Simulation summary

compound  space group  functional  result
AgSbSe$_2$  R-3m, rhombohedral  r²SCAN  interband ε2 (3 eV) 29; interband ε2 (5 eV) 3.1
La$_2$PdPt$_3$Si$_4$  P-4m2, tetragonal  r²SCAN  interband ε2 (3 eV) 11; interband ε2 (5 eV) 8.3
Ba3PdAu  C2/m  r²SCAN  interband ε2 (3 eV) 7.4; interband ε2 (5 eV) 4.7
La$_4$SnAs$_2$Se  P2/m, monoclinic  r2SCAN+rVV10  interband ε2 (0.5 eV) 23; interband ε2 (0.75 eV) 20; interband ε2 (1 eV) 13; interband ε2 (1.25 eV) 10; interband ε2 (1.5 eV) 9.0; interband ε2 (2 eV) 7.4